At the DFT (PBE) level, a (100) slab of tetragonal Tl2FeGeTe4 (I-42m, No. 121) (12.3 Å film) (remark: doubtful: the gap is so narrow that the bands may be crossed or inverted) shows a theoretical bandgap of 0.12 eV. At the DFT (PBEsol) level, a (100) slab of tetragonal In2AlSb3 (I-4m2, No. 119) (4.5 Å film) shows a mean distance to the closest neighbouring atom of 2.714 angstrom, a geometric slab thickness excluding atomic radii of 3.384 angstrom and a minimum nearest-neighbour distance of 2.625 angstrom. According to DFT (PBE), a (001) slab of rock-salt ScN (Fm-3m, No. 225) (6.8 Å film) has a CBM depth below vacuum of 3.31 eV. According to DFT-LDA, a (11-20) slab of rhombohedral KScO2 (R-3m, No. 166) (7.9 Å film) has a surface formation energy of 1.33 J/m².